wurtzite ZnO, Ag dopant on a Zn site next to an O vacancy defect (Ag$_{Zn}$–Vac$_{O}$), charge +2, spin 1/2, about Cs symmetry, nucleus: Zn with 4 O at 1.96 to 1.98 Å, 3.52 Å from the atom with the most spin / HSE06 hybrid DFT / ⁶⁷Zn quadrupolar coupling constant C$_Q$ 3.44 MHz / electric field gradient asymmetry parameter 0.14 / spin density integrated over the atom's Voronoi cell 0.005 electrons / s-projected spin magnetization within the atom's PAW sphere -0.001 electrons / atomic p spin population ρ$_p$ (PAW sphere) 0.001 electrons / integrated d spin density inside the atomic PAW sphere 0.006 electrons